Simulation summary

* underdense amorphous InGaZnO4 of density 5.24 g/cm³, In atom (neighbours O at 2.11, 2.12, 2.12, 2.14 and 2.29 Å; nearest metal Zn at 2.93 Å), defect-free, quenched sample 1: r²SCAN (remark: not checked against measurements; a learned potential made the glass) ΔEB(In 1s, initial state) with respect to the pristine-film In average -0.05 eV